Simulation summary

Q: What does PBEsol give for a nanosheet of B₂CS?
A: The hole mass (harmonic mean over directions) is 0.418 m_e and the highest zone-centre vibration of the computed cell is 1018 cm⁻¹.

Q: What does PBEsol give for trigonal copper iron selenide (11-20) in P3m1 (film 3.9 angstroms in thickness)?
A: The work function is 5.15 eV.

Task: estimate the PBEsol result for silicon substituting for gallium in rhombohedral In₂GaAlAs₄ in R3m (1 out of 4) (remark: doubtful: it includes the strain energy of another functional's geometry).
Answer: substitution energy 1.15 eV

Q: What does PBEsol give for Cd2SiO4 in Fd-3m?
A: The computed band gap is 1.15 eV.